DD-PBE0 on HSE06 geometries gives the carbon–lanthanum complex (C<sub>Al</sub>–La<sub>Al</sub>) in alpha-Al<sub>2</sub>O<sub>3</sub> (space group R-3c) (charge 0, spin 1/2, about C1 symmetry, nucleus: Al with 6 O at 1.83 to 1.98 Å, 2.67 Å from the atom with the most spin) an e²qQ/h of ²⁷Al of 1.27 MHz and a spin density integrated over the atom's Voronoi cell of 0.008 electrons.

DD-PBE0 on HSE06 geometries gives the sulfur–zirconium complex (S<sub>N</sub>–Zr<sub>Al</sub>) in wurtzite AlN (space group P6<sub>3</sub>mc) (charge -1, spin 1/2, about C1 symmetry, nucleus: Al with 4 N at 1.83 to 1.91 Å, 3.12 Å from the atom with the most spin) (remark: the ground state is unsure) an e²qQ/h of ²⁷Al of -5.33 MHz and a spin density integrated over the atom's Voronoi cell of 0.001 electrons.